Formula, Space group, System, Functional, Remark, Result, experimental value
GePtS₃Se, No. 6, -, SCAN+rVV10, -, hole conductivity effective mass (directional harmonic mean) 0.907 m_e, -
La₄BiAs₂Te, No. 10, -, PBEsol, -, E_form -1.47 eV/atom, -
ScPd₅Sb, No. 123, -, r²SCAN, -, V/N 17.1 Å^3/atom, -
YScGaN₃, No. 44, -, LDA, -, calculated energy gap 0.81 eV, -
W₂MoSiC₄, No. 156, "P3m1 configuration, 30% heteroatomic pairs", OFR2, doubtful: it includes the strain energy of another functional's geometry, E_form 0.33 eV/atom, -
HfNi₃, No. 59, at the lattice parameters of NbNi₃, r²SCAN, -, B_0 244 GPa, -
ZrTeHI, R3m, -, rVV10, -, single-crystal elastic constant C13 11.72 GPa; single-crystal elastic constant C33 45.47 GPa; single-crystal elastic constant C44 9.96 GPa; Poisson's ratio from the Hill-averaged bulk and shear moduli 0.259, -
AuS₂Cl, No. 20, -, HSE06+D3, -, V/N 25.2 Å^3/atom, -
Pd₁₂AuSn₃, No. 123, under uniaxial strain of -2% in the [001] direction, PET-OMat-S (machine-learned potential), -, V/N 16.3 Å^3/atom, -
Pt₂Cu₇, No. 71, -, HSEsol, -, average DOS within approximately ±0.2 eV of the Fermi level 0.314 states/eV per atom, -
TiTe, P-6m2, -, LDA, -, E_form -0.76 eV/atom, -
Mg₂ZnBN₃, No. 194, "(0001) plane strained biaxially by -2.25%, remaining dimensions unchanged", PBEsol, -, effective mass of electrons 0.23 m_e, -
V₇Fe, No. 139, -, PBEsol, -, V/N 12.4 Å^3/atom, -
Co₂Fe₅Pd₃, No. 10, -, HSE06, -, E_form -0.35 eV/atom, -
TlNiInF6, P312, -, DD-RSH-CAM, -, calculated energy gap 7.11 eV, -
PuBi, Fm-3m, -, MACE-MPA-0 (machine-learned potential), -, aggregate compressional wave velocity V_P 2.516 km/s; transverse wave speed c_T in a polycrystalline solid 1.342 km/s; Debye characteristic temperature from elastic data 138.2 K, -
TiAu₄, No. 87, -, r²SCAN, -, unit cell dimension a 6.533 Å; cell length c 3.972 Å; crystallographic density D_x 16.37 g/cc; average nearest-neighbor distance ⟨d_NN⟩ 2.807 Å; distance from gold to the closest atom in its first coordination shell 2.798 Å; maximum distance from Au to its first-shell neighbors 3.034 Å, a = 6.459 Å (NiMo4 type)
PtInSi, No. 129, under uniaxial strain of +1.5% in the [110] direction, r²SCAN, -, unit cell dimension a 4.290 Å; cell length c 6.106 Å; crystallographic density D_x 9.990 g/cc; average nearest-neighbor distance ⟨d_NN⟩ 2.583 Å; distance from silicon to the closest atom in its first coordination shell 2.457 Å; maximum distance from Si to its first-shell neighbors 2.457 Å, -
Mg7S5Se2, R-3m, -0.8% biaxial strain in the (0001) plane, HSE06, -, calculated minimum direct band gap 3.850 eV; strain energy E_s 1.283 meV atom⁻¹; ⟨σ_∥⟩ (tension positive) -1.388 GPa, -
WIrCu₄, No. 216, -, PBEsol, -, lowest optical-branch frequency at the BZ center (negative for an imaginary mode) 95.32 cm^-1, -
Hf₄BC₃, No. 221, under uniaxial strain of +1.6% in the [111] direction, r²SCAN, -, V/N 12.9 Å^3/atom, -
C₂H₈ClNOPb, No. 2, -, LDA, doubtful, hole conductivity effective mass (directional harmonic mean) 5.873 m_e, -
Sr₆Al₂O, No. 225, -, PBEsol, -, average DOS within approximately ±0.2 eV of the Fermi level 1.254 states/eV per atom; VRH shear modulus G 10.73 GPa; modulus of elasticity (Hill average) 28.68 GPa; single-crystal elastic constant C11 33.74 GPa; single-crystal elastic constant C12 27.03 GPa; single-crystal elastic constant C44 22.13 GPa, -
CdCeCu₂, No. 194, -, PBEsol, -, E_form -0.10 eV/atom, -